When monoclinic Cu5Rh2(001) (space group C2/c) (film thickness 10.0 Å) is calculated with r2SCAN meta-GGA, the density of electronic states g(E) within roughly 0.2 eV on either side of the Fermi level is 0.941 states/eV per atom. We ran r²SCAN+SOC on orthorhombic AlNZr3(110) (space group Cmcm) (film thickness 9.6 Å) and found that its density of electronic states g(E) within roughly 0.2 eV on either side of the Fermi level is 0.799 states/eV per atom. When a (001)-cut slab of Co3Fe4 (t_film ≈ 10 Å, surface ∥ parent {100}_cubic, outermost Fe → Cr) is calculated with HSE06 hybrid DFT, the density of electronic states g(E) within roughly 0.2 eV on either side of the Fermi level is 0.207 states/eV per atom, the spin polarization near the Fermi level is 11.08 % and the largest atomic spin magnetic moment is 3.196 Bohr magnetons. We ran r²SCAN+SOC on tetragonal MoTa6W (space group I4/mmm) and found that its density of electronic states g(E) within roughly 0.2 eV on either side of the Fermi level is 1.070 states/eV per atom. We ran GAM on tetragonal HfMg3Ni4(110) (space group P4/mmm) (film thickness 6.5 Å) (remark: doubtful) and found that its density of electronic states g(E) within roughly 0.2 eV on either side of the Fermi level is 0.567 states/eV per atom. When hexagonal CuGaMn(11-20) (space group P-6m2) (film thickness 6.1 Å) is calculated with HSEsol, the density of electronic states g(E) within roughly 0.2 eV on either side of the Fermi level is 0.246 states/eV per atom, the spin polarization near the Fermi level is 6.51 % and the largest atomic spin magnetic moment is 4.184 Bohr magnetons. We ran rMS-RPBEl on orthorhombic AsBa2GaP (space group Pmmn) and found that its density of electronic states g(E) within roughly 0.2 eV on either side of the Fermi level is 0.356 states/eV per atom. We ran HSE06 hybrid DFT on tetragonal FeRh4 (space group I4/mmm) (remark: not the ground state) and found that its density of electronic states g(E) within roughly 0.2 eV on either side of the Fermi level is 0.676 states/eV per atom, its spin polarization near the Fermi level is -12.55 % and its largest atomic spin magnetic moment is 3.612 Bohr magnetons. We ran r2SCAN meta-GGA on tetragonal Fe3Mn(110) (space group P4/mmm) (film thickness 5.9 Å) and found that its density of electronic states g(E) within roughly 0.2 eV on either side of the Fermi level is 0.906 states/eV per atom, its spin polarization near the Fermi level is -53.94 % and its largest atomic spin magnetic moment is 3.336 Bohr magnetons. When monoclinic MoNbSe2Te2 (space group Cm) is calculated with HSE06+D3(BJ), the density of electronic states g(E) within roughly 0.2 eV on either side of the Fermi level is 0.371 states/eV per atom. We ran HSE06 hybrid DFT on the (110) surface of MnFeAl2 (space group Fm-3m) (4.1 Å film) and found that its density of electronic states g(E) within roughly 0.2 eV on either side of the Fermi level is 0.303 states/eV per atom, its spin polarization near the Fermi level is -13.69 % and its largest atomic spin magnetic moment is 3.837 Bohr magnetons. We ran r2SCAN meta-GGA on monoclinic PtSr2Zn(010) (space group P21/m) (film thickness 4.4 Å) and found that its density of electronic states g(E) within roughly 0.2 eV on either side of the Fermi level is 0.229 states/eV per atom.